r²SCAN gives Zn at the Cu(111)/TiN(111) coincidence interface with Ti-terminated TiN (solute on the most compressed Cu site, one per 0.66 nm², 4:3 cell match, 30° rotation, TiN strain -2.4% and -2.4%) (remark: not checked against measurements; an idealized interface, with no sites tried inside the TiN) an impurity segregation energy with respect to the substitutional position in bulk Cu (negative = attractive) of 0.00 eV. r²SCAN gives Ru at the Cu/SiO<sub>2</sub> coincidence phase boundary, (111) plane of Cu against the O-terminated (0001) plane of α-quartz SiO<sub>2</sub> (most open Cu site substituted (one solute per 0.66 nm²), 4:1 commensurate cells, misorientation 0°, SiO<sub>2</sub> strains 2.8% and 2.8%) (remark: not checked against measurements; an idealized interface, with no sites tried inside the SiO2) an impurity segregation energy with respect to the substitutional position in bulk Cu (negative = attractive) of 0.73 eV. r²SCAN gives Al segregant at the Ta-terminated Cu(111)/WC-type TaN(0001) coincidence interface (solute on the most compressed Cu site, one per 0.66 nm², 4:3 cell match, 30° rotation, TaN strain -0.6% and -0.6%) (remark: not checked against measurements; an idealized interface, with no sites tried inside the TaN) an impurity segregation energy with respect to the substitutional position in bulk Cu (negative = attractive) of -0.04 eV. r²SCAN gives Cu(Cl) Σ11 (113)/[1-10] symmetric tilt grain boundary, fcc Cu host with Cl at the boundary (most compressed Cu substitutional site, solute coverage 1/0.85 nm⁻²) (remark: this method missed its lab check) an impurity segregation energy with respect to the substitutional position in bulk Cu (negative = attractive) of 0.00 eV. RPBE gives tin at the coincidence-lattice interface between the (111) face of Cu and the (0001) face of Ru (one impurity atom per 0.72 nm², near-coincidence match of 13:12 surface cells, in-plane rotation 16.1°, misfit accommodated by straining the ruthenium -2.7% and -2.7%) (remark: not checked against measurements; an idealized interface, with no sites tried inside the Ru) a minimum segregation energy over all sites, relative to a substitutional site in bulk Cu (negative if bound) of -0.47 eV. r²SCAN predicts that P at the coincidence interface of Cu(111) with Ta-terminated trigonal Ta2N(0001) (substituting on the most compressed Cu site, one solute atom per 0.72 nm², matched at 13:9 surface cells, rotated by 13.9°, Ta2N strained by -1.2% and -1.2%) (remark: not checked against measurements; an idealized interface, with no sites tried inside the Ta2N) has an impurity segregation energy with respect to the substitutional position in bulk Cu (negative = attractive) of -0.91 eV. r²SCAN gives Al at the coincidence interface of Cu(111) with N-terminated wurtzite AlN(000-1) (substituting on the most compressed Cu site, one solute atom per 0.72 nm², matched at 13:9 surface cells, rotated by 13.9°, AlN strained by -2.2% and -2.2%) (remark: not checked against measurements; an idealized interface, with no sites tried inside the AlN) an impurity segregation energy with respect to the substitutional position in bulk Cu (negative = attractive) of -0.16 eV.